1. tetradymite-type Bi2Te2Se (space group R-3m), Na(Bi), 1 in 14: r²SCAN (remark: doubtful: it includes the strain energy of another functional's geometry) ΔE_sub 0.2 eV
2. HfSi2 (space group C2/c), In substituting for Hf, 1 in 10: MACE-MPA-0 (machine-learned potential) ΔE_sub 4.7 eV
3. cubic Al2Ta3C (space group P4_132), P(C), 1 in 4: HSE06 (remark: doubtful: it includes the strain energy of another functional's geometry) ΔE_sub 0.8 eV
4. RhAlCl6, Co substituting for Rh in a sheet, 1 in 4: PET-OMat-S (machine-learned potential) ΔE_sub 0.1 eV